First-principles data

1. KCo₅Se₈ (space group C2/m, No. 12): r2SCAN Bader partial charge averaged over K sites 0.82 e, Bader partial charge averaged over Co sites 0.60 e, Bader partial charge averaged over Se sites -0.48 e
2. antiperovskite Mn₃InN (space group Pm-3m, No. 221): r2SCAN Bader partial charge averaged over Mn sites 0.74 e, Bader partial charge averaged over In sites -0.55 e, Bader partial charge averaged over N sites -1.67 e
3. InGa6Sn (space group Amm2): r2SCAN Bader partial charge averaged over In sites 0.24 e, Bader partial charge averaged over Ga sites -0.06 e, Bader partial charge averaged over Sn sites 0.12 e
4. Zr₂Fe₂Rh₂GaAl (space group P-4m2, No. 115): r2SCAN Bader partial charge averaged over Zr sites 1.50 e, Bader partial charge averaged over Fe sites -0.39 e, Bader partial charge averaged over Rh sites -1.72 e, Bader partial charge averaged over Ga sites -0.11 e, Bader partial charge averaged over Al sites 1.34 e
5. HfMnNiAl₅ (space group I4mm, No. 107): r2SCAN Bader partial charge averaged over Hf sites 0.71 e, Bader partial charge averaged over Mn sites -1.08 e, Bader partial charge averaged over Ni sites -1.91 e, Bader partial charge averaged over Al sites 0.46 e
6. K₂NbO₂F₃ (space group Pnma, No. 62): r2SCAN Bader partial charge averaged over K sites 0.90 e, Bader partial charge averaged over Nb sites 2.91 e, Bader partial charge averaged over O sites -1.16 e, Bader partial charge averaged over F sites -0.79 e
7. FeAuTe₄ (space group C2/m, No. 12): r²SCAN+rVV10 Bader partial charge averaged over Fe sites 0.60 e, Bader partial charge averaged over Au sites -0.28 e, Bader partial charge averaged over Te sites -0.08 e
8. Cs₂Ru(NO)(C₂O₄)Cl₃ (space group P-1, No. 2): r2SCAN Bader partial charge averaged over Cs sites 0.91 e, Bader partial charge averaged over Ru sites 1.54 e, Bader partial charge averaged over C sites 1.72 e, Bader partial charge averaged over O sites -1.04 e, Bader partial charge averaged over N sites 0.17 e, Bader partial charge averaged over Cl sites -0.59 e
9. Pb3Ho2Sn3S12 (space group Pmc21): r2SCAN Bader partial charge averaged over Pb sites 1.15 e, Bader partial charge averaged over Ho sites 1.98 e, Bader partial charge averaged over Sn sites 1.68 e, Bader partial charge averaged over S sites -1.04 e
10. LaNiPdSbAs (space group P4/nmm): r2SCAN Bader partial charge averaged over La sites 1.60 e, Bader partial charge averaged over Ni sites -0.38 e, Bader partial charge averaged over Pd sites -0.40 e, Bader partial charge averaged over Sb sites -0.21 e, Bader partial charge averaged over As sites -0.61 e
11. Nb₂PtZn (space group Pmmm, No. 47): r2SCAN Bader partial charge averaged over Nb sites 0.84 e, Bader partial charge averaged over Pt sites -1.37 e, Bader partial charge averaged over Zn sites -0.32 e
12. Ca2MgAsP (space group Cmc21): r2SCAN Bader partial charge averaged over Ca sites 1.43 e, Bader partial charge averaged over Mg sites 1.57 e, Bader partial charge averaged over As sites -2.21 e, Bader partial charge averaged over P sites -2.22 e
13. MnCrS₄ (space group C2/m, No. 12): r²SCAN+rVV10 Bader partial charge averaged over Mn sites 1.32 e, Bader partial charge averaged over Cr sites 1.38 e, Bader partial charge averaged over S sites -0.67 e
14. Sr₂RhN₂ (space group I4/mmm, No. 139): r2SCAN Bader partial charge averaged over Sr sites 1.46 e, Bader partial charge averaged over Rh sites 0.00 e, Bader partial charge averaged over N sites -1.46 e
15. Cu₂ZnO₄ (space group P-1, No. 2): r2SCAN Bader partial charge averaged over Cu sites 1.31 e, Bader partial charge averaged over Zn sites 1.40 e, Bader partial charge averaged over O sites -1.01 e
16. SnP₂S₆ (space group R3, No. 146): r²SCAN+rVV10 Bader partial charge averaged over Sn sites 1.65 e, Bader partial charge averaged over P sites 1.31 e, Bader partial charge averaged over S sites -0.71 e
17. KH₂SI (space group Pmma, No. 51): r²SCAN+rVV10 Bader partial charge averaged over K sites 0.84 e, Bader partial charge averaged over H sites 0.04 e, Bader partial charge averaged over S sites -0.16 e, Bader partial charge averaged over I sites -0.77 e
18. BaLa₂F₈ (space group C2/m, No. 12): r2SCAN Bader partial charge averaged over Ba sites 1.74 e, Bader partial charge averaged over La sites 2.38 e, Bader partial charge averaged over F sites -0.81 e
19. ThCr2Si2-type RbCo₂Se₂ (space group I4/mmm, No. 139): r2SCAN Bader partial charge averaged over Rb sites 0.79 e, Bader partial charge averaged over Co sites 0.55 e, Bader partial charge averaged over Se sites -0.94 e
20. Ca₂NpO₅ (space group C2/c, No. 15): r²SCAN+U Bader partial charge averaged over Ca sites 1.61 e, Bader partial charge averaged over Np sites 2.82 e, Bader partial charge averaged over O sites -1.21 e
21. LiMnTiO₄ (space group C2/c, No. 15): r²SCAN+U Bader partial charge averaged over Li sites 0.91 e, Bader partial charge averaged over Mn sites 1.81 e, Bader partial charge averaged over Ti sites 2.36 e, Bader partial charge averaged over O sites -1.27 e
22. Cu2U3O8(CO3)2(OH)2·4H2O (space group P-1): r²SCAN+U+rVV10 Bader partial charge averaged over Cu sites 1.32 e, Bader partial charge averaged over U sites 3.07 e, Bader partial charge averaged over H sites 0.64 e, Bader partial charge averaged over C sites 2.40 e, Bader partial charge averaged over O sites -1.15 e
23. TbCo4B (space group P6/mmm): r2SCAN Bader partial charge averaged over Tb sites 1.53 e, Bader partial charge averaged over Co sites -0.26 e, Bader partial charge averaged over B sites -0.51 e
24. C₁₁H₉N₃O₄ (space group P2₁/m, No. 11): r²SCAN+rVV10 Bader partial charge averaged over C sites 0.62 e, Bader partial charge averaged over H sites 0.24 e, Bader partial charge averaged over O sites -1.25 e, Bader partial charge averaged over N sites -1.30 e
25. C14H10N6 (space group P-1): r²SCAN+rVV10 Bader partial charge averaged over C sites 0.24 e, Bader partial charge averaged over H sites 0.09 e, Bader partial charge averaged over N sites -0.71 e
26. Mg₃ZrPd₁₂ (space group P4/mmm, No. 123): r2SCAN Bader partial charge averaged over Mg sites 1.62 e, Bader partial charge averaged over Zr sites 1.83 e, Bader partial charge averaged over Pd sites -0.56 e
27. La₂YIn (space group I4/mmm, No. 139): r2SCAN Bader partial charge averaged over La sites 0.53 e, Bader partial charge averaged over Y sites 0.75 e, Bader partial charge averaged over In sites -1.82 e
28. Hf₃Si (space group I4/mmm, No. 139): r2SCAN Bader partial charge averaged over Hf sites 0.55 e, Bader partial charge averaged over Si sites -1.66 e
29. MgGa6 (space group P4/mmm): r2SCAN Bader partial charge averaged over Mg sites 1.57 e, Bader partial charge averaged over Ga sites -0.26 e
30. GaAlCrF₆ (space group C2, No. 5): r²SCAN+U Bader partial charge averaged over Ga sites 0.94 e, Bader partial charge averaged over Al sites 2.63 e, Bader partial charge averaged over Cr sites 1.60 e, Bader partial charge averaged over F sites -0.86 e
31. Sr3Ga2Al2 (space group C2/m): r2SCAN Bader partial charge averaged over Sr sites 1.32 e, Bader partial charge averaged over Ga sites -1.49 e, Bader partial charge averaged over Al sites -0.49 e
32. MnFeSn₄ (space group I422, No. 97): r2SCAN Bader partial charge averaged over Mn sites 0.28 e, Bader partial charge averaged over Fe sites -0.03 e, Bader partial charge averaged over Sn sites -0.06 e